PBEsol on HSE06 geometries gives a substitutional Ga impurity at the Zr site paired with a substitutional Ta impurity at the Zr site in monoclinic zirconia (charge +1, spin 1/2, about C1 symmetry, nucleus: O with 3 Zr at 2.04 to 2.18 Å, 2.93 Å from the atom with the most spin) (remark: a lower, rearranged state exists) an isotropic ¹⁷O hyperfine constant A_iso of -2.36 MHz, an anisotropic ¹⁷O hyperfine coupling constant b (A∥ = a + 2b) of -6.81 MHz, a ¹⁷O nuclear quadrupole coupling e²Qq/h of -0.99 MHz and a N↑ − N↓ in the atom's Voronoi cell of 0.043 electrons.
ωB97M-V//ωB97X-D3(BJ) predicts that gaseous CrO2(OH)(OiPr) (name: hydroxo(isopropoxo)dioxochromium) (remark: not checked against measurements; the double hybrid and the other functionals disagree) has a first vertical ionization energy of 10.69 eV, a vertical electron affinity (VEA) of 2.08 eV, an EA (adiabatic) of 2.93 eV and a VDE of the anion of 3.91 eV.